Simulation summary

According to r²SCAN, ordered Ga₀.₈₇₅Al₀.₁₂₅Sb₀.₂₅P₀.₁₂₅As₀.₆₂₅ (space group Pm, monoclinic) (remark: doubtful: it includes the strain energy of another functional's geometry) has an alloy formation enthalpy from the Pm parent compounds Ga₇AlP₃As₅ and Ga₇AlSb₃As₅ of 13.40 meV per atom.